Simulation summary

We ran r2SCAN+SOC on Sc5Ag4Sn (space group P4/mmm, no. 123) (on the lattice of Sc5Ag4Al) (remark: doubtful: the average over energy may be far from the value at the Fermi level itself, and can even change the other way) and found that its DOS near EF (about ±0.2 eV) is 0.771 states/eV per atom.
When CoNiPt2 (space group P-6m2) is calculated with AM05, the DOS near EF (about ±0.2 eV) is 1.318 states/eV per atom, the DOS spin polarization near EF is -70.15 % and the largest local spin magnetic moment μ_spin is 1.939 Bohr magnetons.
We ran rVV10 on Mn2Ir4GaAl (space group P4/mmm, no. 123) and found that its DOS near EF (about ±0.2 eV) is 0.653 states/eV per atom, its DOS spin polarization near EF is 95.06 %, its largest local spin magnetic moment μ_spin is 3.469 Bohr magnetons, its magnetocrystalline anisotropy energy E_MCA (positive favors an easy axis) is 0.073 meV per atom, its Ku is 0.823 MJ/m³ and its orbital magnetic moment of the most magnetic element is 0.116 Bohr magnetons.
When CrRu3 (space group Pm-3m, no. 221) (+1.6% uniaxial strain along [001]) is calculated with vdW-DF-cx, the DOS near EF (about ±0.2 eV) is 1.075 states/eV per atom, the average Fermi velocity is 4.358 10⁵ m/s, the E_strained − E_unstrained is 3.159 meV per atom and the longitudinal stress in uniaxial tension (+) or compression (−) is 4.441 GPa.
We ran DFT (PBEsol) on Sc4O (space group Cmce, no. 64) (+2.4% shear strain between [001] and [010]) and found that its DOS near EF (about ±0.2 eV) is 1.579 states/eV per atom, its E_strained − E_unstrained is 1.320 meV per atom and its shear stress is 0.972 GPa.
When Sr2WAgO6 (space group C2/m) (+3.6% uniaxial strain along [001], other dimensions held) is calculated with DFT (PBEsol), the DOS near EF (about ±0.2 eV) is 0.336 states/eV per atom, the E_strained − E_unstrained is 11.26 meV per atom and the longitudinal stress in uniaxial tension (+) or compression (−) is 7.277 GPa.
When Fe3Pt (space group Pm-3n, no. 223) (spins up-up-down) is calculated with DFT (PBEsol), the DOS near EF (about ±0.2 eV) is 1.134 states/eV per atom, the DOS spin polarization near EF is 2.90 %, the largest local spin magnetic moment μ_spin is 2.621 Bohr magnetons and the ΔE vs. the FM-start solution is 141.9 meV per Fe atom. In the lab, Fe3Pt (Cu3Au type, Pm-3m) shows an ordered moment of 2.7 μB (for Fe, 4.2 K, atomically ordered).
We ran MS-PBEl on HfZrNi2Au2Al2 (space group P3m1, no. 156) and found that its DOS near EF (about ±0.2 eV) is 0.468 states/eV per atom.
When BaMgZn5P2 (space group P4/mmm) is calculated with DFT (PBEsol) (remark: doubtful), the DOS near EF (about ±0.2 eV) is 0.329 states/eV per atom.
We ran DFT-LDA on PtAg5 (space group P-62m, no. 189) and found that its DOS near EF (about ±0.2 eV) is 0.320 states/eV per atom.
When ErPtO2 (space group R-3m, no. 166) (on the lattice of ErNiO2) is calculated with TM (remark: doubtful), the DOS near EF (about ±0.2 eV) is 0.810 states/eV per atom, the average Fermi velocity is 2.620 10⁵ m/s and the DOS spin polarization near EF is 5.15 %.
We ran BLYP on W3Co2Cu3 (space group P-62m, no. 189) (on the lattice of Ti3Co2Cu3) (remark: doubtful: the average over energy may be far from the value at the Fermi level itself, and can even change the other way) and found that its DOS near EF (about ±0.2 eV) is 0.865 states/eV per atom.